compound	case	functional	ground-state Bader charge of Mo [e]	Bader charge difference Δq of Mo (defective minus pristine crystal) [e]
2H-MoS₂	O_S–Ta_Mo complex, 2H polytype, at the measured lattice, charge -1, atom: Mo with 1 O at 2.08 Å and 5 S at 2.39 to 2.42 Å, 2.1 Å from the defect	DFT-r2SCAN	1.35	0.09